Simulation summary

| crystal | space group | theory | result | experiment |
|---|---|---|---|---|
| HfTiO4 | I41md | LDA | computed VBM–CBM gap 2.32 eV | HfTiO4 (orthorhombic, Pbcn): optical gap = 3.42 eV (nanostructure, nanocrystalline sputtered film, allowed indirect transition, optical transmission) |
| CdPb2S3 | P-3m1 | LDA | average volume per atom 22.8 Å³ per atom | - |
| VTiHfN3 | P3m1 | PBEsol | C33 482.8 GPa; C44 218.1 GPa; ν_VRH 0.249; longitudinal sound speed in the polycrystalline material 7.638 km s⁻¹; S-wave velocity of the polycrystalline material 4.415 km s⁻¹; Debye temperature from elastic constants 683.3 K | - |
| AuIn2Ag2Sb | R-3m | PET-OMAD-S (machine-learned potential) | enthalpy of formation -0.02 eV/atom | - |
| Mg5O2Te3 | I-4m2 | HSE06 | C13 34.86 GPa; C33 108.4 GPa; C44 4.12 GPa; ν_VRH 0.386 | - |
| ordered CeMnSi0.75Ge0.25 | I4mm | PET-OMat-S (machine-learned potential) | GH 22.38 GPa; Young's modulus E in the Hill approximation 61.24 GPa; highest Gamma-point phonon wavenumber of the calculated cell 350.0 cm^-1; mixing energy relative to CeMnSi and CeMnGe in the P4/nmm structure 2.07 meV/atom; ν_VRH 0.368 | - |
| AuNa3Se2 | R-3c | MS-B86bl | average volume per atom 27.3 Å³ per atom | - |
| Sc4CuPd3 | P4/mmm | PBEsol | average volume per atom 17.2 Å³ per atom | - |
| AuScO2 | P6_3/mmc | HSE06 | average volume per atom 13.8 Å³ per atom | - |
| InZr3B | Pm-3m | WC | DOS within ~0.2 eV of EF 0.607 states/eV per atom | - |
| cubic ZnRbF3 | - | r2SCAN | a-axis lattice constant 4.112 angstrom; calculated density 4.964 g/cm³; average nearest-neighbor distance 2.226 angstrom; average distance between Rb and its 12 nearest neighbours 2.908 angstrom | a = 4.11 Å (cubic perovskite, low-temperature phase) |
| SnCsH2Br | Cm | PBEsol | calculated density 3.945 g/cm³; average nearest-neighbor distance 2.290 angstrom; a-axis lattice constant 7.094 angstrom; lattice parameter b 7.082 angstrom; c-axis lattice parameter 5.810 angstrom; angle between the a and c axes of the conventional cell 105.8 deg | - |